First-principles data

With r2SCAN meta-GGA, we obtain for Li2SeO4·H2O in P21 a powder d of 0.44 pm/V, a largest d with pump and harmonic polarised alike of 1.02 pm/V and a Miller ratio of 0.184 pm/V.